Formula & Symmetry & System & Theory & Work function φ [eV] \\
\hline
LaTiAlGe$_2$ & I$\bar{4}$m2 & (100) face, d$_{slab}$ = 10.2 Å & GGA-PBEsol & 4.0 \\